Calculated properties

SrRhZn (space group Pnma, No. 62) by DFT (r2SCAN) → reflectance (λ = 450 nm) 54 %, reflectance (λ = 550 nm) 53 %, reflectance (λ = 633 nm) 51 %, reflectance (λ = 650 nm) 51 %
K2BaPa2O7 (space group I4/mmm, No. 139) by DFT (r2SCAN) → hole eff. mass (ab plane) 3.5 m_0, hole eff. mass (c direction) 12 m_0
Sr2GaSnN (space group P21/m, No. 11) by r2SCAN+rVV10 → Fermi-level DOS including spin-orbit effects 0.06 per eV per atom
Ba3Fe2ZrO8 (space group P-3m1) by r2SCAN+U → Bader volume averaged over Ba sites 23.9 Å^3, Bader volume averaged over Fe sites 9.6 Å^3, Bader volume averaged over Zr sites 9.9 Å^3, Bader volume averaged over O sites 15.4 Å^3
Tc8N (space group P-3m1, No. 164) by DFT (r2SCAN) → lightness in the CIE L*a*b* color space 82, CIELAB a* 1, b* -4, C* value in CIELAB color space 4
La7CoPt4 (space group Cm, No. 8) by DFT (r2SCAN) → Bader partial charge averaged over La sites 1.29 e, Bader partial charge averaged over Co sites -1.55 e, Bader partial charge averaged over Pt sites -1.87 e
CsC6 (space group P63/mmc, No. 194) by DFT (r2SCAN) → bare Drude plasma energy 4.85 eV, unscreened plasma energy (minimum over polarisation directions) 2.22 eV, ħω of the lowest plasmon 2.60 eV, width of the transparency window above the plasmon 0.36 eV, Q_LSP (−ε′/ε″) at 633 nm 4.5, solar absorptance α_s (opaque) 43 %
FrLaZnSe3 (space group Cmcm) by r2SCAN+rVV10 → occupied Se 4p band centre relative to the VBM -1.35 eV